First-principles data

formula	space group	case	theory	remark	result
atomic B adsorbed on Si-terminated MnP-type RhSi(011) (axes b < a < c)	-	-	optB88-vdW//rev-vdW-DF2	the same calculation in rev-vdW-DF2 missed its lab check	ΔE_f [BH3(g)/H2(g) reference] 0.23 eV
rock-salt HfN	-	r2SCAN-optimized geometry	PBEsol + Boltzmann transport with a constant relaxation time	the same calculation in r2SCAN missed its lab check on Hall coefficients for a constant mean free path	ordinary R_H at 295 K (low-field limit, negative if electron-like) -1.21 ×10⁻¹⁰ m³/C
gaseous BHI	-	name: hydridoiodoboron	ωB97X-D3(BJ)	-	harmonic frequency ω_1 (of 3 modes, lowest first) 644 cm-1; harmonic frequency ω_2 (of 3 modes, lowest first) 783 cm-1; harmonic frequency ω_3 (of 3 modes, lowest first) 2667 cm-1
amorphous SiO2 with 4.1 OH per nm²	-	reaction O-H* + RuO4 → O-RuO3(OH)* at a full inhibitor layer of (dimethylamino)trimethylsilane (bound by SiMe3(NMe2) + H* → SiC3H9* + C2H7N; 2.8 per nm²), 1.45 nm² cell, gas at 10 Pa	transition-state theory on HSE06-D3(BJ)//r²SCAN+rVV10	not checked against measurements; one patch of a glass that a learned potential made; the slab has a lower form; with estimated vibrations	log10 of the rate constant from the adsorbed state in s⁻¹ at 250 °C -7.5
Al3Sc	No. 221	Co on Sc's site at the superlattice intrinsic stacking fault on (111), 1/3[-1-12] translation across the fault plane	PBEsol on r²SCAN geometries	not checked against measurements; the reference site may not be converged; the guest's magnetic state differs between sites; a lower structure may be missing; this method finds another magnetic state	E_seg at the site nearest the fault plane, negative for binding -0.381 eV
perovskite-structured BaSnO3	-	(001) film, -1% epitaxial strain, I4/mcm phase, pseudocubic a ≤ b, monodomain, at constant strain and T = 0 K	LDA	not checked against measurements; functionals give different space groups	directionally averaged static relative permittivity ε_r 18.8; static out-of-plane permittivity 20.2; a-axis static dielectric constant 18.1; zero-frequency dielectric constant for E ∥ b 18.1; c-axis static κ 20.2
gaseous BF2Cl	-	-	PBE0-D3(BJ)	-	permanent electric dipole moment 0.27 D; HOMO energy level -9.93 eV; calculated ε_LUMO − ε_HOMO 9.64 eV; zero point energy 28.5 kJ mol⁻¹; standard-state entropy at 298 K 276 J/(mol K); harmonic vibrational frequency of the most intense IR band 1257 cm-1
amorphous InGaZnO4	-	Zn atom (bonded to 4 O; 3.94 Å from the defect) at an O vacancy (charge +2; the missing O was bonded to 1 Ga and 2 Zn; nearest metals Zn at 2.2 Å, Ga at 2.5 Å, Zn at 2.8 Å, Ga at 3.1 Å and Ga at 3.5 Å)	r2SCAN	not checked against measurements; a learned potential made the glass; without the cell's charged background, about 0.2 eV higher per unit of positive charge; with the core hole its sign may differ	Zn 1s BE shift (initial state only) vs. mean Zn BE of the defect-free film -0.14 eV; defect-induced initial-state shift in the Zn 1s binding energy of the same atom -0.08 eV
GeSi3	No. 115	titanium interstitial, ordered alloy	DD-RSH-CAM	not converged with the cell's size; a lower state may be missing; a less sure level; may be too deep; less sure for a partly filled d or f shell; this method missed its lab check	(0/+) thermodynamic transition level above the valence band edge 0.89 eV; (0/+) thermodynamic transition level below the conduction band edge 0.01 eV
Al8Mo3	No. 12	single-crystalline, (101) top surface, in-plane current with I ⟂ [010], specularity parameter p = 0 at all surfaces	r²SCAN + a Boltzmann size-effect model	not checked against measurements; its bulk resistivity comes from a calculation that missed its lab check; it has a gap in HSE06, so may be no metal	square-wire resistivity at 295 K and 5 nm linewidth 1050 μΩ cm; square-wire resistivity at 295 K and 10 nm linewidth 679 μΩ cm; square-wire resistivity at 295 K and 20 nm linewidth 471 μΩ cm
Ru(cyclo[C(CH2CH2)CHCHCHCH])* on Ru(10-11)	-	-	r²SCAN+rVV10//rev-vdW-DF2	the same calculation in rev-vdW-DF2 missed its lab check	formation energy E_f with respect to solid ruthenium and gaseous CH4 and H2 6.24 eV
clean Si(001)-2×1	-	band of the Si-B stretch of BH2 bonded to Si (mixed with the motion of the slab's own bonds; one mode per cell) at the reacting site after the step BH3(g) → BH2* + H* (at the two atoms of one dimer (bare Si and bare Si)), 2.4 nm² cell	r²SCAN+rVV10	the product may have lower forms	harmonic normal-mode frequency 696 cm-1; harmonic wavenumber with deuterium substituted for hydrogen 641 cm-1
Rh (fcc) sigma-3 (112)[1-10] symmetric tilt grain boundary containing P	-	substitutional at the most open Rh site, one solute per 0.71 nm²	r2SCAN	this method missed its lab check	solute binding energy relative to a substitutional site in bulk Rh, negative if bound -0.17 eV
Al on the Ti sublattice at the (011) twin in C54 TiSi2	-	0.88 solute atoms nm⁻², cell setting with a shortest and c longest	r²SCAN + Landauer transport	this method missed its lab check on pure metals' clean boundaries; may not be converged	Δγ_GB (specific resistance change from the clean GB) 0.239 fΩ m²; specific resistance (resistance × area) 1.07 fΩ m²; mean electron reflection probability 39.5 %; areal Landauer conductance 0.3703 ×10¹⁵ S/m²
trigonal IrTe2	-	r2SCAN-optimized geometry	LAK	without dispersion, so weakly bound layers or chains may lie too far apart	a-axis ρ₀λ figure of merit in the constant-mean-free-path approximation 11.8 ×10⁻¹⁶ Ω m²; ρλ along the c axis at constant λ 24.2 ×10⁻¹⁶ Ω m²; ρλ product (constant mean free path, from the direction-averaged conductivity) 14.2 ×10⁻¹⁶ Ω m²
dissociation of TaCl3Br into TaCl3 and Br in the gas phase	-	-	CCSD(T)//ωB97X-D3(BJ)	not checked against measurements; a ground state's spin is unsure	bond dissociation energy (BDE) at 0 K 3.60 eV
wurtzite OZn	-	zinc-site manganese, charge +2, spin 3/2, about Cs symmetry, nucleus: Zn with 4 O at 1.93 to 2.04 Å, 3.33 Å from the atom with the most spin, mean of 2 alike	DD-PBE0 on HSE06 geometries	the isotropic part lacks core polarization	⁶⁷Zn isotropic hyperfine interaction A_iso 2.31 MHz; ⁶⁷Zn dipolar hyperfine coupling T (A∥ = a_iso + 2T) 0.34 MHz
isolated neutral O–Ir atom pair	-	most stable electronic state found, E = 0 for the dissociated atoms	scalar-relativistic CCSD(T)	not checked against measurements	V(r = 0.2 Å) 9600.9 eV; V(r = 0.25 Å) 5914.4 eV; V(r = 0.3 Å) 3833.7 eV; V(r = 0.35 Å) 2555.4 eV; V(r = 0.4 Å) 1765.2 eV; V(r = 0.45 Å) 1258.2 eV
bare tetragonal W2N(001), of the β-Mo2N type	-	(dimethylamino)trimethylsilane adsorbed, 1.46 nm² surface unit cell	RPBE//r²SCAN+rVV10	not checked against measurements; its electronic state is in doubt; the slab has a lower form	adsorption energy for molecular (undissociated) adsorption, negative if favourable 0.45 eV
non-crystalline HfO2 with 6.7 surface OH groups per square nanometer	-	(cyclopentadienyl)tris(dimethylamido)hafnium adsorbed on a full inhibitor layer of methanethiol (bound by MeSH + OH* → CH3S* + H2O; 3.3 per nm²), less one molecule per cell,, 1.19 nm² surface unit cell	transition-state theory on ωB97M-V//r²SCAN+rVV10	not checked against measurements; one patch of a glass that a learned potential made; with estimated vibrations	Arrhenius E_a for molecular desorption at 250 °C 1.28 eV; decadic logarithm of the molecular desorption rate constant in s⁻¹ at 150 °C 3.8; decadic logarithm of the molecular desorption rate constant in s⁻¹ at 250 °C 6.7; decadic logarithm of the molecular desorption rate constant in s⁻¹ at 350 °C 8.7
Mo(110)-(2×1)-O (θ = 1/2, 3-fold hollow sites)	-	surface O atom (bonded to 3 Mo, and to Si of the adsorbate; 0.3 Å above the adsorbate-free surface's top heavy atom) beside reacted SiHMe3 (split into C3H9Si (on O) and H (on Mo)), 0.89 nm⁻² coverage	RPBE ΔSCF on r²SCAN+rVV10 geometries	its lab check passed, but had no case like this; other products may be lower	BE(O 1s) relative to the Fermi edge with single-line experimental calibration 531.38 eV
the gas-phase reaction Sn(tBu)Cl3 → SnCl3 + tBu	-	-	a collision-limit estimate on ωB97M(2)//PBE0-D3(BJ)	not checked against measurements	log10 of an upper bound on the high-pressure rate constant in s⁻¹ at 200 °C -9.2; log10 of an upper bound on the high-pressure rate constant in s⁻¹ at 300 °C -4.0; log10 of an upper bound on the high-pressure rate constant in s⁻¹ at 400 °C -0.4
the reaction Ti(N(CH3)2)(NH3)* → Ti(N(CH3)2)* + NH3* on N/Ti-terminated TiN(100)	-	-	r²SCAN+rVV10//rev-vdW-DF2	this method puts whole depositions too far uphill	ΔE_r (each adsorbed species calculated separately) 0.21 eV
wurtzite AlN	No. 186	complex of nitrogen-site oxygen and nitrogen-site oxygen, charge state -2	r2SCAN	such values missed their lab check, which had only other elements	initial-state Al 2p core-level binding energy shift relative to the pristine crystal for an atom 1.7 Å from the defect center -1.98 eV; initial-state Al 2p core-level binding energy shift relative to the pristine crystal for an atom 2.0 Å from the defect center -0.76 eV; initial-state Al 2p core-level binding energy shift relative to the pristine crystal for an atom 2.2 Å from the defect center -0.99 eV; initial-state Al 2p core-level binding energy shift relative to the pristine crystal for an atom 2.4 Å from the defect center -0.57 eV; initial-state Al 2p core-level binding energy shift relative to the pristine crystal for an atom 2.6 Å from the defect center -1.07 eV; initial-state Al 2p core-level binding energy shift relative to the pristine crystal for an atom 3.3 Å from the defect center -0.71 eV